Crystal; Space group; Case; Functional; Remark; Result
monoclinic Cu2TiSe3; C2/m; fixed Cu2HfSe3 cell; HISS+SOC; -; calculated lowest direct bandgap 1.487 eV
LaAuO; P4/nmm; -; HSE06; -; me* 0.19 m0
cubic CaMg3Si2; Pn-3m; -; PET-OMAD-S (machine-learned potential); -; "GH 31.87 GPa; polycrystalline Young's modulus (Hill) 77.69 GPa; highest zone-center phonon frequency of the computed cell 329.4 cm^-1; ΔE_mix vs. Fm-3m Mg2Si and Fm-3m Ca2Si 51.34 meV per atom; ν (Hill average) 0.219; longitudinal sound velocity vl (polycrystalline) 6.656 km s⁻¹"
rhombohedral calcium cyanamide; R-3m; -; optB88-vdW; -; calculated band gap Eg 3.58 eV
tetragonal BaMgPF; P4/nmm; -; r2SCAN; -; formation energy from the elements -2.31 eV/atom
Hg3Zn2Se5; R3m; -; r2SCANh; -; calculated band gap Eg 0.36 eV
triclinic calcium pyrovanadate; P-1; biaxially strained by +1% in the (001) plane; r2SCAN; -; "E_strain 1.412 meV per atom; average in-plane stress (tensile positive) 1.694 GPa"
LaCeIr2Ga6; Amm2; +2% biaxial strain in the (001) plane; r2SCAN; without LO-TO splitting; highest Γ-point phonon frequency 252 cm^-1